Computed values

Calculations on an isolated Zn adatom at the B-type step (triangular microfacet) on Rh(111) with RPBE (remark: the same calculation in r2SCAN+rVV10 missed its lab check on metal adatoms) yield an adsorption energy at the base of the step, with respect to an isolated atom (negative means binding) of -1.759 eV.
With GGA-PBEsol, we obtain for a single Sn adatom at a close-packed step of Cu(100) (remark: the same calculation in r2SCAN+rVV10 missed its lab check on metal adatoms) an adsorption energy at the base of the step, with respect to an isolated atom (negative means binding) of -4.523 eV.
With r2SCAN+rVV10, we obtain for a single Ag adatom at a close-packed step of V(110) (remark: this method missed its lab check on metal adatoms) an adsorption energy at the base of the step, with respect to an isolated atom (negative means binding) of -3.443 eV.
With RPBE, we obtain for a single Ta adatom at a close-packed step of Ir(100) (remark: the same calculation in r2SCAN+rVV10 missed its lab check on metal adatoms) an adsorption energy at the base of the step, with respect to an isolated atom (negative means binding) of -8.885 eV.
Calculations on a single Ti adatom at an A step (with a square microfacet) of Pd(111) with r2SCAN+rVV10 (remark: this method missed its lab check on metal adatoms; the adatom is metastable, as it's lower once it enters or rearranges the surface; the slab's magnetism may be an artefact) yield an adsorption energy at the base of the step, with respect to an isolated atom (negative means binding) of -6.946 eV.
Calculations on an isolated In adatom at the B-type step (triangular microfacet) on Au(111) with RPBE (remark: the same calculation in r2SCAN+rVV10 missed its lab check on metal adatoms) yield an adsorption energy at the base of the step, with respect to an isolated atom (negative means binding) of -2.607 eV.